Calculated properties

## baddeleyite-type hafnia, O vacancy complexed with Nb replacing Hf, charge -2, spin 1/2, on the O site with 4 Hf at a mean 2.20 Å, about C1 symmetry, nucleus: Hf with 6 O at 2.07 to 2.26 Å, 3.14 Å from the atom with the most spin
DD-PBE0 on HSE06 geometries results
remark: hardly checked against measurements for such a metal; the isotropic part lacks core polarization
isotropic ¹⁷⁷Hf hyperfine coupling a: -29.7 MHz
axial ¹⁷⁷Hf hyperfine coupling b (A∥ = a + 2b): -1.25 MHz